{"formula": "Zn(101̄0)/1L SnSe contact", "xc": "r²SCAN+rVV10", "change in E_vac after adding the 2D layer [eV]": -0.204}
{"formula": "Cd(101̄0)/1L WSi₂N₄ contact", "xc": "r²SCAN+rVV10", "change in E_vac after adding the 2D layer [eV]": -0.367}
{"formula": "monolayer SnSe on Cd(10-10)", "xc": "r²SCAN+rVV10", "change in E_vac after adding the 2D layer [eV]": -0.0453}